Calculated properties

Ru2CoCuAl8 (P4/mmm) by PET-OMat-S (machine-learned potential) (remark: doubtful: the cell and its end members may not have kept one structure) => energy of mixing from RuCuAl4 and RuCoAl4 in the I422 structure -5.413 meV/atom